First-principles data

Mg2Sc3Ag (P4/mmm) / HSE06 / density of states within about 0.4 eV of the Fermi level 0.667 states/eV per atom
monoclinic Hf3Rh4In (C2/m, no. 12) / HISS / density of states within about 0.4 eV of the Fermi level 0.454 states/eV per atom
WPt6In (P4/mmm) / HSE06 / density of states within about 0.4 eV of the Fermi level 0.478 states/eV per atom
Nb3Au (Pm-3n), Ca substituting for Au, 1 in 8 / r²SCAN+SOC / density of states within about 0.4 eV of the Fermi level 1.098 states/eV per atom
rhombohedral Ba6PdAu2Ag (R3, no. 146), V_Au (q = 0) center (next to 1 Ag and 6 Ba), simulation box of 30 atoms / vdW-DF-cx / density of states within about 0.4 eV of the Fermi level 0.590 states/eV per atom
orthorhombic MnCr2TeO8 (Cmmm, no. 65), Te_Cr (q = 0) center, simulation box of 24 atoms / HSE06 (remark: not the ground state) / density of states within about 0.4 eV of the Fermi level 0.036 states/eV per atom / spin polarisation near the Fermi level -39.15 % / net spin moment of the cell 12 μB / largest spin moment on one atom 2.481 μB
hexagonal CaY3 (P-6m2, no. 187), Sr_Y center (next to 12 Y), site fraction 1/27 / HISS / density of states within about 0.4 eV of the Fermi level 1.325 states/eV per atom
monoclinic Cu3AgP4Se4 (Pm, no. 6) / r2SCAN / density of states within about 0.4 eV of the Fermi level 0.178 states/eV per atom / energy of mixing from CuPSe and AgPSe in the Pnma structure 10.64 meV/atom